Calculated properties

an N dangling bond (backed by two Si) with O in place of the N near the interface of Si2N2O on Si(001), 0.4 Å into the amorphous Si2N2O from interface 1 by r²SCAN (remark: one site in one model; the defect moves or rebonds away from this site; not checked against measurements) => ΔE of passivation with O2 and N2 molecular references at EF = E_midgap(Si), negative = exothermic -3.16 eV